Formula	Space group	Case	Theory	Remark	Result
trigonal RhZn15	P312, #149	neutral vacancy on the Zn sublattice (site 1 of 5), 48-atom cell	HSE06 hybrid DFT	-	electronic density of states near the Fermi level (within about 0.4 eV) 0.211 states/eV per atom
monoclinic La2Rh2Au	P2/m, #10	-	DFT (PBEsol)	-	electronic density of states near the Fermi level (within about 0.4 eV) 0.631 states/eV per atom; G_Hill 23.63 GPa; polycrystalline Young's modulus (Hill) 65.23 GPa; polycrystalline Poisson's ratio ν (Hill average) 0.380; longitudinal sound velocity vl (polycrystalline) 3.462 km/s; transverse elastic wave velocity in the polycrystal 1.522 km/s
Nb2Mo2S7Se	Pm	neutral S vacancy (site 1 of 7), 24-atom cell	rev-vdW-DF2	-	electronic density of states near the Fermi level (within about 0.4 eV) 0.506 states/eV per atom
rhombohedral perovskite LaNiO3	-	Pb incorporated on the Ni sublattice, 1 in 8	HSE06 hybrid DFT	-	electronic density of states near the Fermi level (within about 0.4 eV) 0.155 states/eV per atom
tetragonal Hf3Zr2VN6	P4mm, #99	neutral vacancy on the N sublattice (site 4 of 6), 48-atom cell	r2SCAN+rVV10	not the ground state	electronic density of states near the Fermi level (within about 0.4 eV) 0.344 states/eV per atom; electron spin polarization in an energy window around EF 16.79 %; largest local spin magnetic moment μ_spin 1.940 μB
trigonal Co2AlSi2	P-3m1, #164	-	HSE03	-	electronic density of states near the Fermi level (within about 0.4 eV) 0.247 states/eV per atom
cubic TiTaCr4	F-43m, #216	Nb incorporated on the Ti sublattice, 1 in 4	DFT-LDA	-	electronic density of states near the Fermi level (within about 0.4 eV) 0.870 states/eV per atom
tetragonal Ca2IrCuN	P4/mmm, #123	neutral interstitial Cu, 30-atom cell	HSE06 hybrid DFT	-	electronic density of states near the Fermi level (within about 0.4 eV) 0.299 states/eV per atom
tetragonal UNi2Ge2	I4/mmm, #139	La incorporated on the U sublattice, 1 in 6	DFT (PBEsol)	-	electronic density of states near the Fermi level (within about 0.4 eV) 1.522 states/eV per atom; electron spin polarization in an energy window around EF 9.00 %; total spin magnetic moment of the cell 1.813 μB; largest local spin magnetic moment μ_spin 1.816 μB
TaPt	Pmma	Al substituting for Pt, 1 in 16	HSE06 hybrid DFT	-	electronic density of states near the Fermi level (within about 0.4 eV) 0.568 states/eV per atom
Y8SbAs3Te4	R-3m	neutral As vacancy, 32-atom cell	r2SCAN+SOC	-	electronic density of states near the Fermi level (within about 0.4 eV) 0.419 states/eV per atom
tetragonal SrAg6Sn2	P4/mmm, #123	Pb incorporated on the Ag sublattice (14-fold site), 1 in 24	GAM	-	electronic density of states near the Fermi level (within about 0.4 eV) 0.326 states/eV per atom
MgAg5Zn2	I4/mcm	neutral Zn vacancy, 32-atom cell	DFT (PBEsol)	-	electronic density of states near the Fermi level (within about 0.4 eV) 0.275 states/eV per atom
Sc3ZnAl3Ge2	P31m	Si substituting for Ge, 1 in 6	DFT (PBEsol)	-	electronic density of states near the Fermi level (within about 0.4 eV) 0.470 states/eV per atom
NdRu4Sb12	Im-3	-	PBEsol+U	-	electronic density of states near the Fermi level (within about 0.4 eV) 0.544 states/eV per atom; electron spin polarization in an energy window around EF 8.17 %; largest local spin magnetic moment μ_spin 3.108 μB
tetragonal Hf2Ti3CN4	I4mm, #107	P incorporated on the N sublattice (site 2 of 4), 1 in 20	r2SCAN+D3(BJ)	-	electronic density of states near the Fermi level (within about 0.4 eV) 0.362 states/eV per atom
rhombohedral PtAgF6	R-3, #148	S incorporated on the F sublattice, 1 in 24	MVS	-	electronic density of states near the Fermi level (within about 0.4 eV) 0.616 states/eV per atom
BaIn4Ge2	P42/mnm	-	r2SCAN meta-GGA	-	electronic density of states near the Fermi level (within about 0.4 eV) 0.438 states/eV per atom
orthorhombic Ag11CuSn3Sb	Pmm2, #25	neutral Sb-on-Sn antisite defect (next to 11 Ag and 1 Cu), 32-atom cell	HSE06 hybrid DFT	-	electronic density of states near the Fermi level (within about 0.4 eV) 0.218 states/eV per atom
hexagonal HfNb2N3	P-6m2, #187	C incorporated on the N sublattice (site 1 of 3), 1 in 24	r2SCAN+D3(BJ)-ATM	-	electronic density of states near the Fermi level (within about 0.4 eV) 0.277 states/eV per atom
La2Pt6PdB	R-3m	Ba substituting for La, 1 in 8	r2SCAN+SOC	-	electronic density of states near the Fermi level (within about 0.4 eV) 0.504 states/eV per atom
hexagonal La2PtPdP2	P-6m2, #187	neutral vacancy on the P sublattice (next to 3 Pt), 24-atom cell	r2SCAN meta-GGA	-	electronic density of states near the Fermi level (within about 0.4 eV) 0.379 states/eV per atom
tetragonal Sc8SnSb5	I-4, #82	Pb incorporated on the Sb sublattice (site 1 of 2), 1 in 10	DFT (PBEsol)	-	electronic density of states near the Fermi level (within about 0.4 eV) 0.896 states/eV per atom
rhombohedral Sc4AuZnGa2	R-3m, #166	Cd incorporated on the Zn sublattice, 1 in 4	r2SCAN meta-GGA	-	electronic density of states near the Fermi level (within about 0.4 eV) 0.633 states/eV per atom